Simulation summary

DFT-r2SCAN run on F7ThTl3 (space group Cm) finished: nearest neighbours (Th–F) = 2.25 Å, nearest neighbours (Tl–F) = 2.53 Å
DFT-r2SCAN run on CuGa2Ru (space group P4/mmm) finished: nearest neighbours (Ru–Ga) = 2.59 Å, nearest neighbours (Cu–Ga) = 2.60 Å
DFT-r2SCAN run on Ga3LaPd (space group I4mm) finished: nearest neighbours (Pd–Ga) = 2.48 Å, nearest neighbours (La–Ga) = 3.23 Å
DFT-r2SCAN run on RuSi2Zr2 (space group C2/m) finished: nearest neighbours (Ru–Si) = 2.34 Å, nearest neighbours (Zr–Si) = 2.74 Å
DFT-r2SCAN run on Ca2MgO6Tc (space group P21/c) finished: nearest neighbours (Tc–O) = 1.88 Å, nearest neighbours (Mg–O) = 2.04 Å, nearest neighbours (Ca–O) = 2.32 Å
DFT-r2SCAN run on GaRu2Ti (space group P4/mmm) finished: nearest neighbours (Ru–Ga) = 2.61 Å, nearest neighbours (Ru–Ti) = 2.64 Å
DFT-r2SCAN run on FeTi2V3 (space group R-3m) finished: nearest neighbours (V–Fe) = 2.41 Å, nearest neighbours (Ti–V) = 2.81 Å
DFT-r2SCAN run on Hf2OZr2 (space group P4/mmm) finished: nearest neighbours (Hf–O) = 2.22 Å, nearest neighbours (Zr–O) = 2.28 Å, nearest neighbours (Hf–Zr) = 3.18 Å
DFT-r2SCAN run on AsNi14V (space group P4/mmm) finished: nearest neighbours (Ni–Ni) = 2.46 Å, nearest neighbours (V–Ni) = 2.48 Å, nearest neighbours (Ni–As) = 2.49 Å
r2SCAN+U run on CuF9Mn2 (space group C2/m) finished: nearest neighbours (Mn–F) = 1.79 Å, nearest neighbours (Cu–F) = 1.86 Å
DFT-r2SCAN run on Al5FeRu6 (space group Cmmm) finished: nearest neighbours (Fe–Ru) = 2.56 Å, nearest neighbours (Ru–Al) = 2.56 Å
r2SCAN+U+rVV10 run on Sr2CrO3Br (space group P4/nmm) finished: nearest neighbours (Cr–O) = 1.88 Å, nearest neighbours (Sr–O) = 2.42 Å, nearest neighbours (Sr–Br) = 3.09 Å
r2SCAN+rVV10 run on Ba2LaMnSe5 (space group Cmc21) finished: nearest neighbours (Mn–Se) = 2.38 Å, nearest neighbours (La–Se) = 2.87 Å, nearest neighbours (Ba–Se) = 3.23 Å
DFT-r2SCAN run on Ag2AuInMg2Sc2 (space group P-4m2) finished: nearest neighbours (Sc–Ag) = 2.88 Å, nearest neighbours (Sc–Au) = 2.88 Å, nearest neighbours (Mg–Ag) = 2.89 Å, nearest neighbours (Mg–In) = 2.98 Å
DFT-r2SCAN run on Ni6Zn5Ga (space group P2/m) finished: nearest neighbours (Ni–Ga) = 2.47 Å, nearest neighbours (Ni–Zn) = 2.48 Å
DFT-r2SCAN run on As4CuLa2Ni3 (space group P-4m2) finished: nearest neighbours (Ni–As) = 2.38 Å, nearest neighbours (Cu–As) = 2.48 Å, nearest neighbours (La–Ni) = 3.19 Å
r2SCAN+rVV10 run on Ba4OP2 (space group I4mm) finished: nearest neighbours (Ba–O) = 2.55 Å, nearest neighbours (Ba–P) = 3.10 Å
r2SCAN+U run on Bi3Cr4LaO12 (space group Pm) finished: nearest neighbours (Cr–O) = 1.98 Å, nearest neighbours (Bi–O) = 2.31 Å, nearest neighbours (La–O) = 2.41 Å
DFT-r2SCAN run on Zr4RhPd (space group Cmmm) finished: nearest neighbours (Zr–Pd) = 2.87 Å, nearest neighbours (Zr–Rh) = 2.87 Å
r2SCAN+U run on F4K2MnO3P (space group P21/c) finished: nearest neighbours (P–O) = 1.48 Å, nearest neighbours (P–F) = 1.59 Å, nearest neighbours (Mn–F) = 1.84 Å, nearest neighbours (K–F) = 2.63 Å
DFT-r2SCAN run on Ge4Ir3La2Zn (space group P-4m2) finished: nearest neighbours (Ir–Ge) = 2.46 Å, nearest neighbours (Zn–Ge) = 2.57 Å, nearest neighbours (La–Ge) = 3.29 Å
DFT-r2SCAN run on Au6Ge2Sr (space group P4/mmm) finished: nearest neighbours (Ge–Ge) = 2.55 Å, nearest neighbours (Au–Ge) = 2.58 Å, nearest neighbours (Au–Au) = 2.90 Å, nearest neighbours (Sr–Au) = 3.36 Å
DFT-r2SCAN run on BiHf6Pt (space group Pm-3) finished: nearest neighbours (Hf–Hf) = 2.66 Å, nearest neighbours (Hf–Pt) = 3.06 Å, nearest neighbours (Hf–Bi) = 3.10 Å
DFT-r2SCAN run on LaPSY (space group R3m) finished: nearest neighbours (Y–P) = 2.81 Å, nearest neighbours (Y–S) = 2.86 Å, nearest neighbours (La–P) = 2.93 Å